Computed values

| formula | symmetry | system | method | remark | result |
|---|---|---|---|---|---|
| D019 Fe3Sn | - | (0001)-plane biaxial strain: -1.2% | r²SCAN | - | min. optical phonon freq. at Γ (imag. as negative) 107.2 cm^-1 |
| InScO3 | Imma | - | r²SCAN | - | min. optical phonon freq. at Γ (imag. as negative) 31.44 cm^-1 |
| ScGa2Al2N5 | R3m | - | r²SCAN | - | min. optical phonon freq. at Γ (imag. as negative) 65.35 cm^-1 |
| K2AcScSe4 | P2/m | - | GGA-PBEsol | - | min. optical phonon freq. at Γ (imag. as negative) 59.20 cm^-1; mean electronic dielectric constant ε∞ 5.920; n_avg (long-wavelength limit, mean over directions) 2.433 |
| chalcopyrite GaAlN2 | - | - | PET-OMat-S (machine-learned potential) | - | min. optical phonon freq. at Γ (imag. as negative) 211.6 cm^-1; directionally averaged lattice thermal conductivity κL at 300 K 81.42 W/m-K; κL perpendicular to c at 300 K 80.17 W/m-K; c-axis lattice thermal conductivity at 300 K 83.91 W/m-K; average κL at 300 K (isotopically pure) 85.42 W/m-K |
| CsReCl6 | R-3 | - | PET-OMat-S (machine-learned potential) | - | min. optical phonon freq. at Γ (imag. as negative) 28.53 cm^-1 |
| TeO2 | C2/c | - | rev-vdW-DF2 | - | min. optical phonon freq. at Γ (imag. as negative) 103.2 cm^-1 |
| Rb2PdF2Br2 | Pmm2 | in the unit cell of Rb2PdF2Cl2 | GGA-PBEsol | - | min. optical phonon freq. at Γ (imag. as negative) 54.90 cm^-1 |
| HfTaN | P3m1 | - | r²SCAN | - | min. optical phonon freq. at Γ (imag. as negative) 109.2 cm^-1; 300 K lattice-scattering resistivity in the basal plane 24.77 μΩ cm; c-axis resistivity due to electron-phonon scattering at 300 K 15.33 μΩ cm; electron-phonon interaction constant lambda 0.241; electron mean free path at 300 K 12.30 nm |
| CdAl5 | P-1 | - | MACE-MPA-0 (machine-learned potential) | doubtful | min. optical phonon freq. at Γ (imag. as negative) 55.63 cm^-1 |
| BaMgHg2Al2 | P-3m1 | in the unit cell of BaMgAu2Al2 | HSE | - | min. optical phonon freq. at Γ (imag. as negative) 44.66 cm^-1 |
| Au3VSSe3 | R3m | - | HSE | - | min. optical phonon freq. at Γ (imag. as negative) 29.05 cm^-1 |